Q: What does HLE16 give for Cs2ThBr6 (Fm-3m) (on the lattice of Cs2ThI6) (remark: doubtful)?
A: The hole effective mass (harmonic mean over directions) is 4.522 mₑ.

Task: estimate the r2SCAN result for Li3NbS2Se2 (Cmm2) (-0.8% biaxial strain in the (100) plane) (remark: doubtful).
Answer: hole effective mass (harmonic mean over directions) 1.858 mₑ

Task: estimate the r2SCAN-L result for SnAsS3 (R-3).
Answer: hole effective mass (harmonic mean over directions) 0.815 mₑ

Q: What does r2SCAN give for Sr8RuRhO12 (R-3) (remark: doubtful)?
A: The hole effective mass (harmonic mean over directions) is 2.826 mₑ.

Task: estimate the r2SCAN result for 15R-zinc monosulfide (R3m) (-0.75% uniaxial strain along [0001]).
Answer: hole effective mass (harmonic mean over directions) 0.445 mₑ, strain-induced change in total energy 0.444 meV atom⁻¹ and uniaxial stress σ (positive in tension) -0.902 GPa
As measured, unstrained ZnS (phase not stated) has a hole mass of 0.59 m_e.

Task: estimate the r2SCAN result for Al2SSe2 (I41md) (at 1 GPa).
Answer: hole effective mass (harmonic mean over directions) 0.526 mₑ

Q: What does r2SCAN+D3(BJ) give for C4H8CuN2O4 (P21/c)?
A: The hole effective mass (harmonic mean over directions) is 4.400 mₑ and the highest spin moment of any atom is 0.667 Bohr magnetons.

Task: estimate the GLLB-SC result for moganite (SiO2) (C2/c) (remark: doubtful).
Answer: hole effective mass (harmonic mean over directions) 3.485 mₑ

Q: What does mBJ give for Ti2RuNiBi2 (I-42d)?
A: The hole effective mass (harmonic mean over directions) is 0.724 mₑ.

Task: estimate the r2SCAN result for chalcopyrite AgGaS2 (I-42d) (+1.6% biaxial strain in the (110) plane).
Answer: hole effective mass (harmonic mean over directions) 0.536 mₑ and average in-plane normal stress (+ tensile, − compressive) 1.698 GPa

Q: What does HSE06 give for K4F3Br (Pmmm) (remark: doubtful)?
A: The hole effective mass (harmonic mean over directions) is 1.538 mₑ.

Q: What does PBEsol give for Mg4SSe2Te (Pmm2) (at 2 GPa) (remark: doubtful)?
A: The hole effective mass (harmonic mean over directions) is 0.630 mₑ.

Q: What does LDA give for Cu2TiSe2Te (Imm2) (-3% biaxial strain in the (001) plane) (remark: doubtful: the gap is so narrow that the bands may be inverted)?
A: The hole effective mass (harmonic mean over directions) is 0.503 mₑ.

Task: estimate the SOGGA11 result for RbSeO2F (P21/m) (remark: doubtful).
Answer: hole effective mass (harmonic mean over directions) 4.656 mₑ

Task: estimate the rev-vdW-DF2 result for Mo2SSe2Te (P3m1).
Answer: hole effective mass (harmonic mean over directions) 1.019 mₑ

Task: estimate the r2SCAN+D3(BJ)-ATM result for InSiGe2C3N (Pm) (on the lattice of GaSiGe2C3N).
Answer: hole effective mass (harmonic mean over directions) 0.580 mₑ

Q: What does PBEsol give for CaGa2SiO6 (Cc) (remark: doubtful)?
A: The hole effective mass (harmonic mean over directions) is 5.980 mₑ.

Q: What does r2SCAN give for AlSiO3 (P-31m) (-2% uniaxial strain along [1-100])?
A: The hole effective mass (harmonic mean over directions) is 0.853 mₑ, the strain-induced change in total energy is 4.693 meV atom⁻¹ and the uniaxial stress σ (positive in tension) is -7.075 GPa.

Q: What does r2SCAN+rVV10 give for AlGaS2Te (Pmm2)?
A: The hole effective mass (harmonic mean over directions) is 1.942 mₑ.

Task: estimate the rVV10 result for GeH3BrClF (Pnma).
Answer: hole effective mass (harmonic mean over directions) 2.368 mₑ

Q: What does r2SCAN give for ZnGa2SeTe3 (C2) (remark: doubtful)?
A: The hole effective mass (harmonic mean over directions) is 0.281 mₑ.

Task: estimate the SG4 result for CaH4O2Br2 (C2/m).
Answer: hole effective mass (harmonic mean over directions) 1.631 mₑ

Q: What does LDA give for Mo4S6TeSe (Pm)?
A: The hole effective mass (harmonic mean over directions) is 0.890 mₑ.

Q: What does WC give for MgCd3Hf4N8 (C2)?
A: The hole effective mass (harmonic mean over directions) is 1.453 mₑ.